* TiPd2(110) [No. 139], TiPd2 termination above TiPd2: r2SCAN mean in-plane tensile surface stress 1.2 N/m
* Sr2VN3 [No. 15], vacant nitrogen site, site 8f at 0.22 0.34 0.37: r2SCAN with HSE06 band edges (remark: further charges may be stable) (+3/+1) transition level above the valence band 0.88 eV, (+3/+1) transition level below the conduction band 1.65 eV
* YPtSi(101) [No. 62], Y2PtSi termination above Pt: r2SCAN surface energy σ 1.2 J/m2
* ZnCrFeO4 [No. 227], random mixed crystal: r2SCAN+U atomic volume 11 Å^3/atom